W2Ru5 (space group R-3m), +2.4% biaxial strain in the (0001) plane | DFT-PBEsol | mean atomic volume 14.6 A^3/atom
BiGa3Te2 (space group I4/mmm, tetragonal) | AM05 | mean atomic volume 24.9 A^3/atom
CoFe3Hf4 (space group Pmmm, orthorhombic) | DFT-PBEsol | net magnetic moment μ 0.13 μB per atom
Sc4P2SbAsO16 (space group Immm, orthorhombic), +2.4% uniaxial strain along [010], other dimensions held | DFT-HSE06 | absorption edge at α = 10 μm⁻¹ 6.105 eV | optical reflectance for 589 nm light 10.76 % | refractive index at 589 nm 1.977 | imaginary part of the refractive index at 589 nm 0.000 | refractive index at 193 nm 2.607 | imaginary part of the refractive index at 193 nm 0.313
PdPtSi4 (space group R-3m, rhombohedral) | PET-OMat-S (machine-learned potential) | minimum optical phonon frequency ω_min at the Γ point (imaginary modes negative) 46.37 cm⁻¹
In3MgCd4 (space group R-3m, rhombohedral) | DFT-PBEsol | electronic density of states near the Fermi level (within about 0.2 eV) 0.397 states/eV per atom | second-order elastic constant C11 47.92 GPa | second-order elastic constant C12 45.41 GPa | second-order elastic constant C13 42.93 GPa | second-order elastic constant C33 57.97 GPa | second-order elastic constant C44 -1.68 GPa
PbSnBeMgAs4 (space group C2, monoclinic), I-4 order | DFT-PBEsol | mean atomic volume 25.2 A^3/atom
Ta2HfN (space group Cmc21, orthorhombic) | OFR2 | electronic density of states near the Fermi level (within about 0.2 eV) 0.564 states/eV per atom
ZnAg2Ba2O2S2 (space group I4/mmm, tetragonal) | DFT-PBEsol | CBM effective mass 0.16 m₀
TiCaGe2O7 (space group C2, monoclinic), +1% biaxial strain in the (001) plane, other dimensions held | DFT-HSE06 | average nearest-neighbor distance ⟨d_NN⟩ 1.809 angstrom | minimum first-shell distance around O 1.726 angstrom | longest center-to-vertex distance in the O coordination polyhedron 1.941 angstrom
Ag3BrI2 (space group Imm2, orthorhombic) | HSEsol | CBM effective mass 0.21 m₀
TiCoScSi2 (space group C2/m, monoclinic), +1% biaxial strain in the (100) plane | DFT-PBEsol | mean atomic volume 14.7 A^3/atom
rhombohedral perovskite CuLaO3, +0.5% biaxial strain in the (0001) plane | MACE-MPA-0 (machine-learned potential) | strain-induced change in total energy 0.471 meV per atom | average in-plane stress (σ_xx + σ_yy)/2 (tensile > 0) 1.277 GPa
ZnCa2O3 (space group Immm, orthorhombic) | DFT-PBEsol | ΔH_f -2.44 eV per atom
W2NbGe2Si4 (space group Fmm2, orthorhombic), -0.75% uniaxial strain along [010] | HSE12+SOC | calculated band-gap energy 0.00 eV
Ti4AlSn (space group P-6m2) | DFT (LDA) | electronic density of states near the Fermi level (within about 0.2 eV) 1.034 states/eV per atom